revPBE predicts that a (100)-oriented hafnium silicon selenide surface [P4/nmm, tetragonal] (thickness t = 7.1 Å) has an E<sub>vac</sub> − E<sub>VBM</sub> of 5.01 eV.
LDA predicts that a (100)-oriented GaAl<sub>2</sub>P<sub>3</sub> surface [I-4m2, tetragonal] (thickness t = 5.8 Å) has an E<sub>vac</sub> − E<sub>VBM</sub> of 5.75 eV.
PBE gives a (010)-oriented ordered In<sub>0.6</sub>Al<sub>0.4</sub>As<sub>0.8</sub>Sb<sub>0.2</sub> surface [Cm, monoclinic] (thickness t = 8.5 Å) an E<sub>vac</sub> − E<sub>VBM</sub> of 5.04 eV.
LAK gives a (001)-oriented perovskite magnesium metagermanate surface (thickness t = 5.0 Å) an E<sub>vac</sub> − E<sub>VBM</sub> of 6.52 eV.